Relaxed structures from a DFT study of Nb on Au's site at the 1/2⟨110⟩ 60° dislocation in Au (Fm-3m)

They can include metastable forms and reference structures, such as a clean host or a free molecule. Learned potentials proposed many of the starting structures, and made any amorphous part.

The defect in the dipole's cell (Au629Nb), relaxed in PBEsol with the first 426 atoms held:
630
Lattice="43.9403 0 -0.7218 1.2405 28.2963 0.7132 0 0 8.6613" pbc="T T T"
Au 30.898 0.944 -0.379
Au 36.045 0.956 -0.277
Au 27.482 3.318 -0.309
Au 32.586 3.256 -0.284
Au 22.343 3.484 -0.265
Au 42.462 10.467 -0.264
Au 44.093 12.923 -0.321
Au 37.706 3.279 -0.156
Au 29.203 5.614 -0.243
Au 34.266 5.583 -0.192
Au 24.117 5.735 -0.234
Au 30.933 7.942 -0.177
Au 25.957 8.037 -0.189
Au 40.888 8.031 -0.162
Au 37.557 10.347 -0.157
Au 39.202 12.779 -0.186
Au 40.848 15.215 -0.201
Au 42.473 17.647 -0.219
Au 41.219 1.049 -0.068
Au 39.33 5.637 -0.109
Au 35.922 7.942 -0.146
Au 32.637 10.303 -0.128
Au 27.719 10.375 -0.126
Au 29.42 12.727 -0.066
Au 34.316 12.698 -0.105
Au 35.974 15.122 -0.09
Au 37.597 17.567 -0.061
Au 42.842 3.41 -0.025
Au 31.095 15.093 -0.016
Au 32.749 17.485 0.031
Au 39.181 20.022 -0.03
Au 34.386 19.933 0.081
Au 32.21 22.332 0.143
Au 37.485 22.38 0.122
Au 33.931 24.628 0.185
Au 3.418 10.666 0.269
Au 39.146 24.696 0.317
Au 30.442 26.945 0.264
Au 35.608 26.94 0.29
Au 1.867 8.208 0.388
Au 1.799 15.387 0.369
Au 40.818 26.998 0.543
Au 42.774 22.468 0.58
Au 0.494 5.775 0.713
Au 44.384 24.811 0.692
Au 2.457 1.239 0.805
Au 4.097 3.591 0.917
Au 33.466 0.942 1.093
Au 28.332 0.979 1.065
Au 7.662 1.351 1.085
Au 30.035 3.273 1.136
Au 35.143 3.259 1.212
Au 24.919 3.391 1.15
Au 19.751 3.582 1.217
Au 31.735 5.588 1.218
Au 26.666 5.664 1.198
Au 21.545 5.822 1.233
Au 5.761 5.899 1.224
Au 43.357 8.107 1.224
Au 40.011 10.398 1.245
Au 41.647 12.837 1.196
Au 43.294 15.285 1.17
Au 38.634 0.983 1.28
Au 9.334 3.659 1.262
Au 14.542 3.7 1.284
Au 36.798 5.597 1.295
Au 16.305 5.97 1.303
Au 33.429 7.931 1.283
Au 28.44 7.978 1.257
Au 38.409 7.977 1.301
Au 23.492 8.119 1.263
Au 18.646 8.322 1.307
Au 30.175 10.324 1.317
Au 35.1 10.313 1.308
Au 36.76 12.731 1.304
Au 38.409 15.168 1.304
Au 40.026 17.601 1.315
Au 41.597 20.023 1.274
Au 43.805 1.14 1.448
Au 40.27 3.332 1.357
Au 41.872 5.698 1.374
Au 11.007 5.981 1.366
Au 9.122 8.33 1.445
Au 13.89 8.419 1.369
Au 31.869 12.694 1.362
Au 33.537 15.089 1.395
Au 35.174 17.517 1.433
Au 10.721 10.801 1.496
Au 36.775 19.988 1.486
Au 4.005 22.616 1.545
Au 2.067 27.171 1.468
Au 5.866 10.718 1.619
Au 7.485 13.149 1.627
Au 9.132 15.587 1.625
Au 32.012 19.907 1.557
Au 7.477 20.34 1.625
Au 34.857 22.341 1.558
Au 31.326 24.63 1.641
Au 5.604 24.982 1.56
Au 7.237 27.334 1.633
Au 4.296 8.295 1.67
Au 4.246 15.476 1.737
Au 5.88 17.917 1.686
Au 2.531 20.204 1.712
Au 40.108 22.419 1.679
Au 36.535 24.66 1.654
Au 33.023 26.926 1.703
Au 0.971 10.565 1.813
Au 2.598 13.026 1.765
Au 0.98 17.745 1.847
Au 38.207 26.967 1.826
Au 41.772 24.726 1.986
Au 43.414 27.073 2.108
Au 1.488 3.501 2.22
Au 3.093 5.848 2.314
Au 5.052 1.319 2.366
Au 30.898 0.944 2.508
Au 36.045 0.956 2.61
Au 10.262 1.38 2.627
Au 27.482 3.318 2.578
Au 32.586 3.256 2.603
Au 22.343 3.484 2.622
Au 6.723 3.623 2.591
Au 29.203 5.614 2.644
Au 42.462 10.467 2.623
Au 44.093 12.923 2.566
Au 44.024 20.101 2.555
Au 37.706 3.279 2.731
Au 11.938 3.695 2.737
Au 17.148 3.66 2.698
Au 34.266 5.583 2.695
Au 24.117 5.735 2.653
Au 18.942 5.908 2.709
Au 30.933 7.942 2.711
Au 35.922 7.942 2.741
Au 25.957 8.037 2.698
Au 40.888 8.031 2.725
Au 21.054 8.219 2.725
Au 37.557 10.347 2.73
Au 39.202 12.779 2.701
Au 40.848 15.215 2.687
Au 42.473 17.647 2.668
Au 41.219 1.049 2.819
Au 39.33 5.637 2.779
Au 8.383 5.939 2.796
Au 13.651 5.997 2.784
Au 11.514 8.386 2.846
Au 16.263 8.397 2.781
Au 32.637 10.303 2.759
Au 27.719 10.375 2.761
Au 29.42 12.727 2.821
Au 34.316 12.698 2.782
Au 35.974 15.122 2.797
Au 37.597 17.567 2.826
Au 42.842 3.41 2.863
Au 13.146 10.839 2.897
Au 31.095 15.093 2.871
Au 32.749 17.485 2.918
Au 39.181 20.022 2.857
Au 1.439 22.538 2.922
Au 3.031 24.902 2.941
Au 6.713 8.3 2.967
Au 8.297 10.752 2.992
Au 9.92 13.196 3.019
Au 34.386 19.933 2.969
Au 32.21 22.332 3.03
Au 37.485 22.38 3.009
Au 6.548 22.679 3.028
Au 4.653 27.264 2.984
Au 5.044 13.1 3.134
Au 6.69 15.538 3.118
Au 8.333 17.971 3.086
Au 4.998 20.283 3.091
Au 33.931 24.628 3.072
Au 8.168 25.039 3.072
Au 3.418 10.666 3.156
Au 3.428 17.845 3.199
Au 39.146 24.696 3.204
Au 30.442 26.945 3.151
Au 35.608 26.94 3.177
Au 9.827 27.364 3.191
Au 1.867 8.208 3.275
Au 1.799 15.387 3.256
Au 40.818 26.998 3.43
Au 42.774 22.468 3.467
Au 0.494 5.775 3.6
Au 44.384 24.811 3.579
Au 2.457 1.239 3.692
Au 4.097 3.591 3.804
Au 33.466 0.942 3.98
Au 28.332 0.979 3.952
Au 7.662 1.351 3.972
Au 30.035 3.273 4.023
Au 24.919 3.391 4.037
Au 35.143 3.259 4.099
Au 19.751 3.582 4.104
Au 9.334 3.659 4.149
Au 31.735 5.588 4.105
Au 26.666 5.664 4.085
Au 21.545 5.822 4.12
Au 5.761 5.899 4.111
Au 28.44 7.978 4.144
Au 43.357 8.107 4.111
Au 40.011 10.398 4.132
Au 41.647 12.837 4.083
Au 43.294 15.285 4.057
Au 38.634 0.983 4.167
Au 40.27 3.332 4.244
Au 14.542 3.7 4.171
Au 36.798 5.597 4.182
Au 16.305 5.97 4.191
Au 33.429 7.931 4.17
Au 38.409 7.977 4.188
Au 23.492 8.119 4.15
Au 18.646 8.322 4.194
Au 30.175 10.324 4.204
Au 35.1 10.313 4.195
Au 31.869 12.694 4.249
Au 36.76 12.731 4.191
Au 38.409 15.168 4.191
Au 40.026 17.601 4.202
Au 41.597 20.023 4.161
Au 43.805 1.14 4.335
Au 41.872 5.698 4.261
Au 11.007 5.981 4.253
Au 9.122 8.33 4.332
Au 13.89 8.419 4.257
Au 33.537 15.089 4.282
Au 35.174 17.517 4.32
Au 10.721 10.801 4.383
Au 32.012 19.907 4.444
Au 36.775 19.988 4.373
Au 34.857 22.341 4.445
Au 4.005 22.616 4.433
Au 5.604 24.982 4.447
Au 2.067 27.171 4.355
Au 5.866 10.718 4.506
Au 7.485 13.149 4.514
Au 9.132 15.587 4.512
Au 7.477 20.34 4.512
Au 31.326 24.63 4.528
Au 36.535 24.66 4.541
Au 7.237 27.334 4.52
Au 4.296 8.295 4.557
Au 4.246 15.476 4.624
Au 5.88 17.917 4.573
Au 2.531 20.204 4.599
Au 40.108 22.419 4.566
Au 33.023 26.926 4.59
Au 0.971 10.565 4.7
Au 2.598 13.026 4.652
Au 0.98 17.745 4.734
Au 38.207 26.968 4.713
Au 41.772 24.726 4.873
Au 43.414 27.073 4.996
Au 1.488 3.501 5.107
Au 3.093 5.848 5.201
Au 5.052 1.319 5.253
Au 30.898 0.944 5.395
Au 44.024 20.101 5.442
Au 36.045 0.956 5.497
Au 10.262 1.38 5.514
Au 27.482 3.318 5.465
Au 32.586 3.256 5.49
Au 22.343 3.484 5.51
Au 6.723 3.623 5.478
Au 29.203 5.614 5.531
Au 24.117 5.735 5.54
Au 42.462 10.467 5.51
Au 44.093 12.923 5.453
Au 37.706 3.279 5.618
Au 11.938 3.695 5.624
Au 17.148 3.66 5.586
Au 34.266 5.583 5.582
Au 18.942 5.908 5.596
Au 30.933 7.942 5.598
Au 35.922 7.942 5.628
Au 25.957 8.037 5.586
Au 40.888 8.031 5.612
Au 21.054 8.219 5.612
Au 32.637 10.303 5.647
Au 37.557 10.347 5.617
Au 27.719 10.375 5.648
Au 39.202 12.779 5.588
Au 40.848 15.215 5.574
Au 42.473 17.647 5.555
Au 41.219 1.049 5.706
Au 39.33 5.637 5.666
Au 8.383 5.94 5.683
Au 13.651 5.997 5.671
Au 11.514 8.386 5.733
Au 16.263 8.397 5.668
Au 29.42 12.727 5.709
Au 34.316 12.698 5.669
Au 35.974 15.122 5.685
Au 37.597 17.567 5.713
Au 39.181 20.022 5.744
Au 42.842 3.41 5.75
Au 13.145 10.839 5.784
Au 31.095 15.093 5.758
Au 32.749 17.485 5.805
Au 1.439 22.538 5.809
Au 3.031 24.902 5.828
Au 6.713 8.3 5.855
Au 8.297 10.752 5.879
Au 9.92 13.196 5.906
Au 34.386 19.933 5.856
Au 32.21 22.332 5.917
Au 37.485 22.38 5.896
Au 6.548 22.679 5.916
Au 4.653 27.264 5.871
Au 3.418 10.666 6.043
Au 5.044 13.1 6.021
Au 6.69 15.538 6.005
Au 8.333 17.971 5.973
Au 4.998 20.283 5.978
Au 33.931 24.628 5.959
Au 8.168 25.039 5.959
Au 30.442 26.945 6.038
Au 1.799 15.387 6.143
Au 3.428 17.845 6.086
Au 39.146 24.696 6.091
Au 35.608 26.94 6.064
Au 9.827 27.364 6.078
Au 1.867 8.208 6.162
Au 40.818 26.998 6.317
Au 42.774 22.468 6.354
Au 0.494 5.775 6.487
Au 44.384 24.811 6.466
Au 2.457 1.239 6.579
Au 4.097 3.591 6.692
Au 28.332 0.979 6.839
Au 33.466 0.942 6.867
Au 7.662 1.351 6.859
Au 30.035 3.273 6.91
Au 24.919 3.391 6.925
Au 43.294 15.285 6.944
Au 35.143 3.259 6.987
Au 19.751 3.582 6.991
Au 9.334 3.659 7.037
Au 31.735 5.588 6.992
Au 26.666 5.664 6.973
Au 21.545 5.822 7.007
Au 5.761 5.899 6.998
Au 28.44 7.978 7.031
Au 23.492 8.119 7.038
Au 43.357 8.107 6.999
Au 40.011 10.398 7.019
Au 41.647 12.837 6.971
Au 41.597 20.023 7.048
Au 38.634 0.983 7.053
Au 40.27 3.332 7.131
Au 14.542 3.7 7.058
Au 36.798 5.597 7.069
Au 41.872 5.698 7.149
Au 11.007 5.981 7.14
Au 16.305 5.97 7.078
Au 33.429 7.931 7.057
Au 38.409 7.977 7.075
Au 18.646 8.322 7.081
Au 13.89 8.419 7.144
Au 30.175 10.324 7.091
Au 35.1 10.313 7.083
Au 31.869 12.694 7.136
Au 36.76 12.731 7.079
Au 38.409 15.168 7.079
Au 40.026 17.601 7.09
Au 43.805 1.14 7.223
Au 9.122 8.33 7.219
Au 33.537 15.089 7.17
Au 35.174 17.517 7.208
Au 2.067 27.171 7.242
Au 10.721 10.801 7.27
Au 32.012 19.907 7.332
Au 36.775 19.988 7.26
Au 34.857 22.341 7.333
Au 4.005 22.616 7.32
Au 5.604 24.982 7.334
Au 4.296 8.295 7.444
Au 5.866 10.718 7.393
Au 7.485 13.149 7.402
Au 9.132 15.587 7.399
Au 7.477 20.34 7.399
Au 31.326 24.63 7.415
Au 36.535 24.66 7.429
Au 7.237 27.334 7.407
Au 2.598 13.026 7.539
Au 4.246 15.476 7.511
Au 5.88 17.917 7.461
Au 2.531 20.204 7.486
Au 40.108 22.419 7.454
Au 33.023 26.926 7.478
Au 0.971 10.565 7.586
Au 0.98 17.745 7.621
Au 38.207 26.967 7.601
Au 41.772 24.726 7.76
Au 43.414 27.073 7.883
Au 1.488 3.502 7.994
Au 5.052 1.319 8.14
Au 3.093 5.848 8.088
Au 44.024 20.101 8.33
Au 10.262 1.38 8.401
Au 6.723 3.623 8.365
Au 11.938 3.695 8.511
Au 17.148 3.66 8.472
Au 18.942 5.908 8.483
Au 21.054 8.219 8.499
Au 8.383 5.939 8.569
Au 13.651 5.997 8.558
Au 11.514 8.386 8.62
Au 16.263 8.397 8.555
Au 6.713 8.3 8.741
Au 13.146 10.839 8.671
Au 1.439 22.538 8.695
Au 3.031 24.902 8.715
Au 8.297 10.752 8.766
Au 9.92 13.196 8.793
Au 6.548 22.679 8.802
Au 8.168 25.039 8.846
Au 4.653 27.264 8.757
Au 5.044 13.1 8.908
Au 6.69 15.538 8.892
Au 8.333 17.971 8.86
Au 4.998 20.283 8.865
Au 3.428 17.845 8.973
Au 9.827 27.364 8.965
Au 25.763 1.051 -0.358
Au 20.597 1.245 -0.285
Au 24.54 12.891 -0.035
Au 26.215 15.231 0.036
Au 21.351 15.456 0.076
Au 27.9 17.572 0.099
Au 23.073 17.767 0.143
Au 29.634 19.94 0.146
Au 24.833 20.124 0.203
Nb 19.927 20.29 0.22
Au 26.923 22.435 0.22
Au 28.717 24.679 0.229
Au 21.723 22.574 0.272
Au 23.518 24.852 0.305
Au 25.272 27.099 0.326
Au 20.109 27.292 0.396
Au 23.181 1.142 1.118
Au 18.012 1.335 1.192
Au 12.848 1.399 1.217
Au 25.275 10.452 1.324
Au 20.419 10.67 1.359
Au 15.573 10.832 1.417
Au 26.976 12.797 1.393
Au 22.108 13.006 1.428
Au 12.357 13.235 1.533
Au 17.241 13.2 1.471
Au 28.653 15.143 1.455
Au 23.785 15.335 1.504
Au 18.918 15.554 1.533
Au 30.322 17.503 1.511
Au 14.024 15.637 1.563
Au 25.483 17.676 1.572
Au 20.62 17.91 1.596
Au 10.789 18.009 1.618
Au 15.719 18.011 1.604
Au 27.247 20.023 1.621
Au 12.458 20.393 1.638
Au 17.468 20.358 1.646
Au 29.554 22.367 1.625
Au 9.08 22.723 1.625
Au 22.372 20.214 1.651
Au 24.321 22.518 1.692
Au 19.218 22.637 1.7
Au 14.138 22.739 1.705
Au 26.114 24.761 1.711
Au 10.732 25.063 1.705
Au 27.856 27.006 1.733
Au 20.949 24.943 1.772
Au 15.84 25.062 1.786
Au 22.686 27.197 1.807
Au 12.407 27.381 1.824
Au 17.543 27.352 1.857
Au 25.762 1.049 2.529
Au 20.598 1.246 2.601
Au 15.428 1.392 2.656
Au 22.843 10.555 2.78
Au 17.997 10.771 2.829
Au 24.541 12.891 2.853
Au 19.677 13.117 2.892
Au 14.798 13.238 2.942
Au 26.217 15.23 2.924
Au 21.354 15.45 2.965
Au 11.575 15.625 3.032
Au 16.47 15.605 2.991
Au 27.9 17.573 2.988
Au 23.052 17.79 3.033
Au 13.253 18.024 3.05
Au 29.641 19.941 3.029
Au 18.162 17.948 3.063
Au 24.84 20.125 3.091
Au 19.932 20.295 3.081
Au 9.96 20.378 3.067
Au 14.953 20.39 3.097
Au 26.924 22.434 3.107
Au 11.611 22.74 3.112
Au 28.719 24.679 3.116
Au 21.774 22.617 3.171
Au 16.679 22.717 3.159
Au 23.531 24.863 3.191
Au 18.394 25.014 3.228
Au 13.288 25.07 3.203
Au 25.272 27.1 3.213
Au 20.108 27.292 3.28
Au 14.976 27.385 3.299
Au 23.183 1.144 4.006
Au 18.014 1.332 4.08
Au 12.848 1.402 4.104
Au 25.274 10.454 4.212
Au 20.419 10.669 4.245
Au 15.572 10.831 4.304
Au 26.977 12.795 4.28
Au 22.111 12.998 4.317
Au 28.654 15.142 4.342
Au 12.356 13.234 4.42
Au 17.239 13.195 4.359
Au 23.783 15.342 4.388
Au 18.921 15.537 4.422
Au 30.325 17.503 4.398
Au 14.022 15.634 4.451
Au 25.475 17.681 4.456
Au 20.617 17.895 4.491
Au 10.791 18.008 4.505
Au 15.706 18.011 4.493
Au 27.263 20.024 4.507
Au 12.445 20.394 4.525
Au 17.453 20.356 4.546
Au 29.557 22.365 4.511
Au 9.08 22.722 4.512
Au 22.394 20.223 4.55
Au 24.338 22.519 4.581
Au 14.146 22.739 4.588
Au 19.217 22.669 4.604
Au 26.121 24.765 4.598
Au 10.73 25.064 4.591
Au 27.859 27.008 4.621
Au 20.949 24.958 4.661
Au 15.844 25.058 4.67
Au 22.688 27.202 4.696
Au 12.406 27.383 4.711
Au 17.537 27.367 4.742
Au 25.762 1.05 5.416
Au 20.598 1.245 5.489
Au 15.429 1.389 5.548
Au 22.844 10.552 5.67
Au 17.997 10.77 5.716
Au 24.54 12.895 5.739
Au 19.678 13.114 5.781
Au 14.798 13.238 5.831
Au 26.218 15.231 5.809
Au 21.353 15.459 5.852
Au 11.576 15.624 5.92
Au 16.471 15.607 5.878
Au 27.9 17.574 5.871
Au 23.051 17.792 5.923
Au 18.164 17.949 5.923
Au 13.252 18.024 5.94
Au 29.642 19.941 5.924
Au 24.84 20.125 5.975
Au 19.929 20.309 6.023
Au 9.96 20.378 5.959
Au 14.953 20.389 5.98
Au 26.925 22.435 5.994
Au 21.777 22.618 6.031
Au 11.612 22.741 5.997
Au 16.679 22.719 6.048
Au 28.72 24.679 6.004
Au 23.532 24.864 6.079
Au 18.392 25.02 6.113
Au 13.289 25.071 6.088
Au 25.273 27.1 6.101
Au 20.109 27.29 6.172
Au 14.975 27.387 6.185
Au 23.181 1.141 6.893
Au 18.013 1.334 6.967
Au 12.848 1.401 6.991
Au 25.275 10.455 7.098
Au 20.419 10.668 7.132
Au 15.573 10.832 7.191
Au 26.976 12.797 7.167
Au 22.108 13.008 7.201
Au 17.24 13.199 7.247
Au 28.653 15.143 7.229
Au 12.357 13.235 7.307
Au 23.785 15.338 7.273
Au 14.025 15.637 7.339
Au 18.917 15.552 7.312
Au 30.322 17.503 7.284
Au 25.483 17.677 7.339
Au 20.616 17.921 7.39
Au 10.789 18.008 7.392
Au 15.72 18.013 7.382
Au 27.247 20.023 7.394
Au 12.459 20.394 7.411
Au 17.467 20.365 7.443
Au 29.555 22.366 7.4
Au 9.08 22.724 7.399
Au 22.375 20.224 7.451
Au 24.322 22.519 7.472
Au 19.215 22.648 7.503
Au 14.14 22.739 7.472
Au 26.115 24.761 7.487
Au 20.95 24.942 7.549
Au 10.732 25.063 7.479
Au 27.857 27.006 7.507
Au 15.839 25.064 7.553
Au 22.685 27.197 7.584
Au 12.407 27.381 7.598
Au 17.543 27.353 7.63
Au 15.431 1.384 8.433
Au 22.842 10.557 8.555
Au 17.997 10.771 8.602
Au 19.677 13.114 8.667
Au 14.796 13.237 8.717
Au 11.576 15.624 8.807
Au 16.475 15.615 8.765
Au 13.251 18.023 8.825
Au 18.191 17.995 8.825
Au 9.965 20.379 8.843
Au 14.957 20.387 8.87
Au 11.611 22.741 8.885
Au 16.647 22.736 8.937
Au 18.395 25.01 9.003
Au 13.29 25.069 8.976
Au 14.975 27.385 9.073
